| crystal | symmetry | system | functional | result |
|---|---|---|---|---|
| TiLiB₄ | No. 191 | - | r2SCAN | net magnetization 0.00 μ_B/atom |
| SrHg2Sn2 | I4/mmm | wavelength: 800, thickness: 10 | PBEsol, for the best-conducting or the mean polarisation | energy of the lowest-lying plasmon mode for the most conducting or the mean polarization 10.36 eV |
| YPd2Si | Pnma | - | r2SCAN | square root of the Fermi-surface average of v_F² 3.35 10⁵ m/s |
| RbLiCdO2 | C2/m | - | DD-r2SCANH with spin-orbit coupling | difference between the lowest direct and fundamental band gaps (E_dir − Eg) in DD-r2SCANH 0.04 eV |
| MoNbS₃ | No. 11 | - | r2SCAN | theoretical density 5.45 g/cm^3; energy relative to the most stable decomposition products 96 meV/atom; atomisation energy per atom 5.20 eV/atom; Fermi-level density of states 0.39 per eV per atom |
| CaPdCu2Be2 | Cmmm | - | r2SCAN | volume 13.9 Å3/atom |
| Ta2NbSi | I-4 | - | r2SCAN | net magnetization 0.00 μ_B/atom |
| BeW₂B₃ | No. 25 | - | PBEsol | heat of formation -0.21 eV/atom |
| Pd₂RhPa | No. 123 | - | PBEsol | heat of formation -0.88 eV/atom |
| ZrSiSe (zirconium silicon selenide) | No. 129 | - | r2SCAN+rVV10 | heat of formation -1.24 eV/atom |
| CuAuH2S2 | Cmme | - | HSE06 | calculated smallest valence-to-conduction band separation at the same k-point 2.85 eV |
| Li2ThN2 | P-3m1 | - | G0W0 from r2SCAN, before the exciton | calculated Eg (G0W0, no excitonic correction) 3.41 eV |
| Ti₄Mg₂C₃O₃ | No. 164 | - | r2SCAN | heat of formation -1.97 eV/atom |
| Tl2SrO2 | R-3m | - | r2SCAN | volume 21.3 Å3/atom |
| monoclinic CuF2 | P21/c | - | derived from harmonic phonons (r2SCAN, with PBEsol's Born charges) | CV per unit volume at 298 K (r²SCAN, harmonic) 3.07 MJ/(m³·K) |
| AuNaAs₂I₈ | No. 5 | - | HSE06 | calculated band gap 2.31 eV |
| Ga₂Li₂KCs₃F₁₂ | No. 115 | - | r2SCAN | heat of formation -3.05 eV/atom |
| WTlB₃O₈ | No. 1 | - | PBEsol | volume 15.0 Å3/atom |
| TlSH | No. 11 | - | r2SCAN+rVV10 | theoretical density 6.39 g/cm^3; energy relative to the most stable decomposition products 10 meV/atom; atomisation energy per atom 2.88 eV/atom |
| Ca₄LiN₂F₃ | No. 12 | - | r2SCAN | heat of formation -2.43 eV/atom |
| Sn₄NiSr | No. 63 | - | PBE | theoretical density 6.82 g/cm^3; energy relative to the most stable decomposition products 27 meV/atom; atomisation energy per atom 3.51 eV/atom; Fermi-level density of states 0.54 per eV per atom |
| TlGe3TeI5 | P3m1 | - | optB86b-vdW | heat of formation -0.30 eV/atom |
| NaGa2Ge2 | I4/mmm | - | PBE | theoretical density 4.66 g/cm^3; energy relative to the most stable decomposition products 34 meV/atom; atomisation energy per atom 2.83 eV/atom; Fermi-level density of states 0.30 per eV per atom |
| TlRbSb₂Te₄ | No. 166 | - | r2SCAN+rVV10 | ε(0) 83.1 |